According to SevenNet-0 (machine-learned potential), In$_2$S$_2$Te (No. 109) has a shear modulus (Hill average) of 8.56 GPa, a Young's modulus (Hill average) of 21.30 GPa, an elastic constant C11 of 28.87 GPa, an elastic constant C12 of 3.97 GPa, an elastic constant C13 of 8.01 GPa and an elastic constant C33 of 27.43 GPa.

At the MACE-MPA-0 (machine-learned potential) level, Zn3Sb2P4 (P-43m) shows a shear modulus (Hill average) of 7.48 GPa, a Young's modulus (Hill average) of 21.42 GPa, an elastic constant C11 of 71.29 GPa, an elastic constant C12 of 43.61 GPa, an elastic constant C44 of 4.82 GPa and a Poisson's ratio (Hill average) of 0.432.